1. gas-phase silylation Rh(acac)3 + SiH4 → Rh(SiH3)(acac)2 + Hacac, Hacac: acetylacetone (enol), acac: acetylacetonate: ωB97X-D3(BJ) Rh–Si internuclear separation for the new bond in the first-listed product 2.24 Å, Mayer bond order (MBO) of the newly formed Rh–Si bond in the first product 1.11, Hirshfeld charge of Rh in the first product 0.38 e, length of the new hydrogen–oxygen bond in the second reaction product 1.01 Å, MBO(H–O) for the new bond in the second product 0.86
2. gaseous Rh(SiH3)(CO)3, name: tricarbonyl(silyl)rhodium: ωB97X-D3(BJ) r(Rh-Si) 2.409 Å, shortest Rh–C bond length (central atom to ligand) 1.920 Å, longest Rh(center)–C(ligand) distance 1.958 Å, smallest ∠(C–Rh–C) 98 degrees, widest C–Rh–C angle 163 degrees, narrowest C–Rh–Si angle 81 degrees
3. gas-phase silyl group transfer between RhCl(CO)2 and Si2H6 producing Rh(SiH3)(CO)2 and SiH3Cl: ωB97X-D3(BJ) Rh–Si internuclear separation for the new bond in the first-listed product 2.29 Å, Mayer bond order (MBO) of the newly formed Rh–Si bond in the first product 1.06, Hirshfeld charge of Rh in the first product 0.07 e, length of the new silicon–chlorine bond in the second reaction product 2.05 Å, MBO(Si–Cl) for the new bond in the second product 1.13, Hirshfeld charge on Si in the second product 0.34 e
4. gas-phase silylation Rh(CH2CHCHCH2)Cp + SiH4 → Rh(CH2CHCHCH2)(SiH3) + CpH: ωB97X-D3(BJ) Rh–Si internuclear separation for the new bond in the first-listed product 2.18 Å, Mayer bond order (MBO) of the newly formed Rh–Si bond in the first product 1.07, Hirshfeld charge of Rh in the first product 0.07 e, length of the new hydrogen–carbon bond in the second reaction product 1.11 Å, MBO(H–C) for the new bond in the second product 0.92
5. gaseous Rh(SiH3)(CO)2, name: dicarbonyl(silyl)rhodium: ωB97X-D3(BJ) r(Rh-Si) 2.289 Å, distance from central Rh to ligand C 1.918 Å, θ(C–Rh–C) 167 degrees, narrowest C–Rh–Si angle 82 degrees, widest angle at rhodium between Rh–C and Rh–Si bonds 85 degrees